Q: What does r2SCAN+rVV10 give for orthorhombic RbMgAuSe2 [Cmme]?
A: The m_h* along a is 0.29 m₀, the c-axis hole mass m_h,c is 1.8 m₀ and the hole effective mass along the b axis is 4.8 m₀.